DFT results

At the r2SCAN level, AgZnPO4 in I-4 (-1.6% biaxial strain in the (001) plane) shows a static εr of 6.6.